TiSi [Cmcm], (010) surface, 4.7 Å film by GGA-PBEsol => density of states within about 0.2 eV of the Fermi energy 0.616 states/eV per atom
Hf<sub>5</sub>Se<sub>7</sub>Te<sub>3</sub> [P3m1], neutral missing tellurium atom (site 1 of 3), 45-atom cell, from the pure elements by HSE06+D3(BJ) (remark: doubtful: it includes the strain energy of another functional's geometry) => defect formation energy 3.6 eV
CdZn<sub>2</sub>S<sub>3</sub> [Imm2], neutral zinc antisite on the cadmium site, 30-atom cell by HSE => calculated widest band gap in the vicinity of the Fermi level 2.810 eV, calculated electronic gap between occupied and empty levels 2.810 eV
VPd<sub>14</sub>Ga [P4/mmm], neutral missing palladium atom (site 1 of 5), 32-atom cell, from the pure elements by MACE-MPA-0 (machine-learned potential) => defect formation energy 1.2 eV
Y<sub>2</sub>CuAl<sub>3</sub> (10-10) surface [P6<sub>3</sub>/mmc], 4.8 Å film by r²SCAN => calculated band-gap energy 0.0 eV
CoCuSn<sub>6</sub> (10-10) surface [R-3], 7.0 Å film by PET-OMat-S (machine-learned potential) => surface formation energy 0.2 J m-2
Y<sub>7</sub>LuAsP<sub>3</sub>Te<sub>4</sub> [Cm], close pair by HSE12 (remark: doubtful: it includes the strain energy of another functional's geometry) => defect pairing energy (negative when pairing is favourable) 0.007 eV
Co<sub>7</sub>Pt<sub>6</sub> (10-11) surface [R-3m], 4.0 Å film by r²SCAN => density of states within about 0.2 eV of the Fermi energy 0.887 states/eV per atom, DOS spin polarization near E<sub>F</sub> -60.74 %, maximum spin magnetic moment on a single atom 2.221 μB
In<sub>3</sub>Al<sub>2</sub>Ga<sub>2</sub>P<sub>2</sub>As<sub>5</sub> [Cm] by MACE-MPA-0 (machine-learned potential) => V/N 25 Å³ per atom
CsO<sub>3</sub>Cl (11-20) surface [R3m], 9.5 Å film by LDA => electron affinity χ 1.3 eV
CaY2Cu6 [P6/mmm], (10-10) surface, 6.3 Å film by AM05 (remark: doubtful: it includes the strain energy of another functional's geometry) => surface formation energy 1.7 J m-2
HfMoSi [Pnma], neutral missing molybdenum atom, 24-atom cell, from the pure elements by GGA-PBEsol => defect formation energy 2.6 eV
Sr<sub>3</sub>In<sub>2</sub>P<sub>4</sub> (001) surface [Pnnm], 6.4 Å film by GGA-PBEsol => electron affinity χ 3.8 eV
RbO<sub>8</sub> [C2/m] by HISS => density of states within about 0.4 eV of the Fermi energy 0.166 states/eV per atom
MgTaNi<sub>2</sub> [P4/mmm] by LDA => density of states within about 0.4 eV of the Fermi energy 0.713 states/eV per atom
tetragonal silver tantalate (100) surface, 5.5 Å film by r2SCAN+rVV10 => ionization potential 6.2 eV
luzonite (Cu<sub>3</sub>AsS<sub>4</sub>), manganese substitutional on copper (site 1 of 2), 1 in 12 by MACE-MPA-0 (machine-learned potential) => substitutional energy -0.5 eV
LaYPt2 [Amm2], (010) surface, 5.7 Å film by HISS (remark: doubtful: it includes the strain energy of another functional's geometry) => surface formation energy 1.3 J m-2
Mg<sub>4</sub>Cd<sub>6</sub>Se<sub>3</sub>STe<sub>6</sub> [C2] by GGA-PBEsol => calculated band-gap energy 1.1 eV
Pd<sub>8</sub>In<sub>2</sub>Bi [Cmmm], zinc substitutional on indium, 1 in 6 by GGA-PBEsol => density of states within about 0.4 eV of the Fermi energy 0.542 states/eV per atom
Hf<sub>2</sub>ZrSiC<sub>4</sub> [P3m1] by GGA-PBEsol => harmonic mean of the directional hole effective masses 0.927 m₀, isotropic shear modulus μ (Hill approximation) 50.81 GPa, VRH-averaged elastic modulus E 138.1 GPa, c<sub>11</sub> 243.2 GPa, c<sub>12</sub> 126.2 GPa
Hf2CoAu [P21/m], (010) surface, 6.2 Å film by HSE => electron work function 3.9 eV
Rb<sub>2</sub>NiBr<sub>4</sub>Cl<sub>2</sub> (101) surface [I4/mmm], 5.8 Å film by SG4 => electron affinity χ 5.4 eV
Cs<sub>2</sub>PdSb<sub>2</sub> [Cmcm] by HSE => calculated band-gap energy 1.3 eV
Ca3Ni2Ga3 [P-1], neutral Ca vacancy (14-fold site), 32-atom cell, from the pure elements by vdW-DF2 (remark: doubtful: it includes the strain energy of another functional's geometry) => defect formation energy 2.0 eV
CsH<sub>6</sub>AsC<sub>2</sub>Se<sub>2</sub> [C2/c], neutral missing cesium atom, 48-atom cell by r²SCAN => avg. 1NN radial relaxation around the defect (+ outward, − inward) -0.018 Å, max. displacement of host atoms 0.212 Å
TiNbVSn [F-43m] by r²SCAN (remark: doubtful) => density of states within about 0.2 eV of the Fermi energy 0.165 states/eV per atom, Fermi velocity averaged over the Fermi surface 2.323 10⁵ m/s, maximum spin magnetic moment on a single atom 2.115 μB
cerium copper silicide CeCu2Si2 [No. 139] by HSE => calculated band-gap energy 0.0 eV [expt.: band gap = 0 eV (a metal, no gap)]
IrB3 [P63/mmc], (11-20) surface, 4.4 Å film by r²SCAN => electron work function 5.3 eV
SrCa<sub>2</sub>Zn<sub>3</sub> (110) surface [P4/mmm], 10.4 Å film by vdW-DF3-opt2 (remark: doubtful: it includes the strain energy of another functional's geometry) => surface formation energy 0.7 J m-2
TaNb<sub>2</sub>MoC<sub>2</sub> [P3m1], manganese substitutional on tantalum, 1 in 4 by r²SCAN => density of states within about 0.4 eV of the Fermi energy 0.388 states/eV per atom, DOS spin polarization near E<sub>F</sub> 8.36 %, net spin magnetisation per cell 2.493 μB, maximum spin magnetic moment on a single atom 3.083 μB
LiFeO3 [Pnna], (100) surface, 4.8 Å film by r2SCAN+rVV10 (remark: not the ground state) => electron affinity χ 6.4 eV